Simulation summary

## dehydrated amorphous SiO2 with 1.4 free OH groups per nm² and strained, exposed Si atoms, reaction O-H* + RuCp2 → O-Ru(C5H5)* + CpH (RuCp2 = bis(cyclopentadienyl)ruthenium), 1.45 nm² surface unit cell, gas-phase pressure of 10 Pa
transition-state theory on ωB97M-V//r2SCAN+rVV10 results
remark: r2SCAN+rVV10 missed its lab check on sticking probabilities; one patch of a glass that a learned potential made; the slab has a lower form
log10 of the net rate per site in s⁻¹ at 150 °C, ignoring competing reactions: -19.2
log10 of the net rate per site in s⁻¹ at 250 °C, ignoring competing reactions: -14.7
log10 of the net rate per site in s⁻¹ at 350 °C, ignoring competing reactions: -12.0
log10 of the net rate per site in s⁻¹ at 450 °C, ignoring competing reactions: -10.3

## bare Cu(111), bis(ethylcyclopentadienyl)ruthenium adsorbed on a full inhibitor layer of p-toluidine (bound by toluidine → C7H8N* + ½ H2; 4.0 per nm²), less one molecule per cell,, 1.48 nm² cell
transition-state theory on rev-vdW-DF2//r2SCAN+rVV10 results
remark: not checked against measurements; with estimated vibrations
Arrhenius E_des for intact molecular desorption at 250 °C: 0.61 eV
log10 of the molecular desorption rate constant in s⁻¹ at 150 °C: 11.0
log10 of the molecular desorption rate constant in s⁻¹ at 250 °C: 12.4

## clean TiN(100), reaction [C2H5S]* + Mo(CO)6 → [C2H5S]Mo(CO)5* + CO at a full inhibitor layer of diethyl sulfide (bound by Et2S → C2H5S* + C2H5*; 2.2 per nm²), less one molecule per cell,, 1.78 nm² periodic slab model
r2SCAN+rVV10 results
remark: not checked against measurements
E(adsorbed products) − E(separated reactants): -0.61 eV
ΔE_rxn (separated reactants → separated products): -0.59 eV

## Ru(0001)-(2×2)-O (0.25 ML, hcp sites), reaction HfCp(NMe2)3 → C11H22HfN3* + H* (by C-H scission, on the surface's metal atoms; HfCp(NMe2)3 = (cyclopentadienyl)tris(dimethylamido)hafnium), 1.01 nm² periodic slab model
RPBE//r2SCAN+rVV10 results
remark: not checked against measurements
adsorbed-product state energy with respect to the isolated reactants (with annealing of the surface): 1.53 eV

## bare tungsten(110), reaction [C3H4F3S]* + HfCl4 → Cl* + [C3H4F3S]HfCl3 at a full inhibitor layer of CF3C2H4SH (bound by CF3C2H4SH → C3H4SF3* + ½ H2; 6.1 per nm²), 1.48 nm² surface unit cell, gas-phase pressure of 10 Pa
transition-state theory on r2SCAN+rVV10 results
remark: not checked against measurements; a structure isn't fully relaxed; from a constrained structure, not a true saddle; with estimated vibrations
log10(A / s⁻¹) for the reaction from the adsorbed state at 250 °C: 11.3
decadic logarithm of the rate coefficient in s⁻¹ for reaction out of the adsorbed state at 250 °C: -33.4

## OH-terminated amorphous HfO2 (6.7 OH nm⁻²), reaction Hf(NMe2)4 → HfC8H24N4(H)* (in which the surface's O-H bond parts, with what it took from the surface in brackets; Hf(NMe2)4 = tetrakis(dimethylamido)hafnium) at a full inhibitor layer of 1,2-ethanedithiol (bound by ethanedithiol + OH* → C2H5S2* + H2O; 3.3 per nm²), 1.19 nm² surface unit cell, gas-phase pressure of 10 Pa
transition-state theory on rev-vdW-DF2//r2SCAN+rVV10 results
remark: not checked against measurements; one patch of a glass that a learned potential made; other bonds change too; the product can fall back, so it assumes a further step that takes 1 s; with estimated vibrations
log10 of the net rate per site in s⁻¹ at 150 °C, ignoring competing reactions: -9.5
log10 of the net rate per site in s⁻¹ at 250 °C, ignoring competing reactions: -11.6
log10 of the net rate per site in s⁻¹ at 350 °C, ignoring competing reactions: -13.1